DFT results

According to LAK on r2SCAN geometries, an O atom (bonded to 2 In and 1 Ga; 2.79 Å from the defect) at interstitial H (charge -1; as H on metal; nearest metals In at 1.8 Å, Zn at 2.3 Å, In at 2.8 Å, Zn at 3.0 Å and Zn at 3.1 Å) in amorphous In-Ga-Zn oxide (In:Ga:Zn = 4:2:3) (remark: such values missed their lab check; a learned potential made the glass; usually not the lowest form at this charge) has a quadrupole coupling C_Q of ¹⁷O of 4.27 MHz.
According to rev-vdW-DF2//r2SCAN+rVV10, the reaction Si* + F* + C2H6(g) → Si(C2H5)* + HF(g) at a top Si atom (originally bonded to 3 O and 1 F) on α-cristobalite SiO2(101) slab with a surface concentration of 4.9 F atoms per nm² (surface area of 1.63 nm² per cell) (remark: not checked against measurements) has a reaction energy of the ligand's uptake of 1.27 eV.
At the r2SCAN molecular dynamics level, one impact of a neutral 25 eV Ar atom on fluorinated m-HfO2(-111) slab with F coverage of 18.3 nm⁻² (normally incident, aimed 1.14 Å from F at height 1.0 Å and 1.30 Å from Hf at depth 0.5 Å, substrate temperature 0 K, depths relative to the highest substrate atom, negative above it) (remark: one trajectory, not a mean) shows a distance from the projectile to its nearest atom (at 1.2 fs) of 3.25 Å, a distance from the projectile to its nearest atom (at 7.1 fs) of 2.65 Å, a distance from the projectile to its nearest atom (at 13.1 fs) of 2.10 Å, a distance from the projectile to its nearest atom (at 19.4 fs) of 1.74 Å, a distance from the projectile to its nearest atom (at 20.7 fs) of 1.73 Å and a distance from the projectile to its nearest atom (at 26.8 fs) of 1.97 Å.
At the DFT-r2SCAN level, Ni migration by the vacancy mechanism in Ag in Fm-3m (path: the lowest for long-range travel, on Ag's site, paired with a vacancy of Ag) shows a migration barrier of 0.81 eV.
At the r2SCAN+rVV10 level, Ag-for-B substitution in a suspended h-BN monolayer (remark: such values missed their lab check) shows a transition level above valence band (0/-1) of 2.81 eV, a transition level relative to the vacuum level (0/-1) of -3.24 eV, a transition level above valence band (-1/-2) of 5.33 eV and a transition level relative to the vacuum level (-1/-2) of -0.71 eV.
At the transition-state theory on rev-vdW-DF2//r2SCAN+rVV10 level, the reaction Si-H* + aniline → Si-NHPh* + H2 on hydrogen-terminated 4H-SiC(0001) surface with one H bonded to each topmost Si (surface cell area 0.98 nm², p = 10 Pa) (remark: not checked against measurements; on the hexagonally stacked one of this polytype's two terraces) shows a log10 of the rate constant of desorption of the gaseous product in s⁻¹ (250 °C) of 12.2.
According to PBEsol (partly with r2SCAN force constants) + T-matrix and Boltzmann transport, H in an interstitial position (H_{i}) in wurtzite beryllium oxide in P63mc (q = +1, defect density 1×10²⁰ cm⁻³, without phonon-carrier scattering, orientational average) (remark: the same calculation in r2SCAN missed its lab check on dopants that give free carriers; the defect's scattering is probably a little low; rough, as an atom is too loosely held to be harmonic) has a lattice thermal conductivity at 300 K (with only the defect's force-constant change, as if it had no mass) of 167 W/(m K).
At the r2SCAN + Boltzmann transport with a constant mean free path level, intermetallic Sr2Pd in Pnma (r²SCAN geometry, b < a < c setting) (remark: not checked against measurements) shows a transverse orbital magnetoresistance Δρ/ρ (averaged over three axes, with field times mean free path at 100 T nm) of 2.8 %, a transverse orbital magnetoresistance Δρ/ρ (averaged over three axes, with field times mean free path at 1000 T nm) of 110 %, a longitudinal orbital magnetoresistance Δρ/ρ (averaged over three axes, with field times mean free path at 100 T nm) of 0.64 % and a longitudinal orbital magnetoresistance Δρ/ρ (averaged over three axes, with field times mean free path at 1000 T nm) of 9.6 %.
At the rev-vdW-DF2 level, CH3CHC(O)CHCHCHC on Ir(111) shows a shortest bond from adsorbate C to surface Ir of 1.99 Å, a shortest bond from adsorbate O to surface Ir of 2.13 Å, a longest C-C bond length within the adsorbate of 1.52 Å and a C-O bond length within the adsorbate of 1.31 Å.
At the DFT-PBEsol level, polar Pca2₁ HfO2 containing Mg on 6.25% of cation sites together with compensating O-site vacancies on 3.12% of O sites ((111) film, equibiaxial strain +2%, one SQS realization, cell contents Hf30Mg2O62) (remark: not checked against measurements) shows a lattice constant a of 5.252 Å, a lattice constant b of 5.066 Å and a lattice constant c of 5.071 Å.
According to DFT-r2SCAN, an O atom (bonded to 1 In, 1 Ga and 2 Zn; 3.32 Å from the defect) at an O vacancy (charge 0; the missing O was bonded to 1 In and 3 Zn; nearest metals Zn at 1.7 Å, Zn at 1.9 Å, In at 2.0 Å, Zn at 2.5 Å and Ga at 3.5 Å) in InGaZnO4 in the amorphous state (remark: not checked against measurements; a learned potential made the glass; it may ionize in a larger cell; with the core hole its sign may differ) has an initial-state O 1s binding-energy shift (relative to its element's mean in the defect-free film) of 0.34 eV and an initial-state O 1s binding-energy shift (relative to the same atom without the defect) of -0.20 eV.
At the HISS level, F-doped amorphous Ga-Zn-O (one F_O, Ga:Zn = 1:5) (fourfold oxygen site, Zn–O bonds of 1.93, 1.95, 1.95 and 2.02 Å before substitution, εF at the CBM, ½F2 and ½O2 as references) (remark: a learned potential made the glass; not checked against measurements; one site in one model) shows a formation energy (charge +1) of 0.31 eV.
According to DFT-r2SCAN, an O atom (bonded to 3 In and 1 Zn; to 3 In without the defect; 3.64 Å from the defect) at interstitial H (charge -1; as a hydroxyl; nearest metals In at 2.4 Å, In at 2.6 Å, In at 2.6 Å, In at 2.9 Å and In at 3.0 Å) in amorphous In-Zn-O with In:Zn = 5:1 (remark: not checked against measurements; a learned potential made the glass; it may ionize in a larger cell; metals trap two of the electrons, and in HSE06 such forms are almost never as stable as charge +1; includes a lasting rearrangement of the glass; without the cell's charged background, about 0.2 eV higher per unit of positive charge; with the core hole its sign may differ) has an initial-state O 1s binding-energy shift (relative to its element's mean in the defect-free film) of -0.93 eV and an initial-state O 1s binding-energy shift (relative to the same atom without the defect) of -0.66 eV.
At the rev-vdW-DF2 level, CH2OH on Ru(10-15) shows a shortest bond from adsorbate C to surface Ru of 2.09 Å, a shortest bond from adsorbate O to surface Ru of 2.19 Å, a C-H bond length within the adsorbate of 1.10 Å, a C-O bond length within the adsorbate of 1.47 Å and a O-H bond length within the adsorbate of 0.99 Å.
According to ωB97M-V/SMD//B3LYP-D4 with no outer waters and a literature proton hydration energy, the reaction [Pt(OH)2(H2O)4]²⁺ ⇌ [Pt(OH)3(H2O)3]⁺ + H⁺ in aqueous solution (remark: this method missed its lab check; the method's mean absolute error on like measurements is 4.1 log units) has a pKa at 25 °C of -9.1 and a standard Gibbs energy of reaction at 25 °C of -51.7 kJ/mol.
At the DLPNO-CCSD(T)/CBS//B3LYP-D4 plus ωB97M-V/SMD solvation with no outer waters and a literature proton hydration energy level, the solution equilibrium H2SO4 ⇄ HSO4⁻ + H⁺ (solvent: water) (ligand, in any protonation state: sulfate) (remark: the same calculation in ωB97M-V/SMD missed its lab check; the method's mean absolute error on like measurements is 3.2 log units) shows a pKa at 25 °C of -8.8.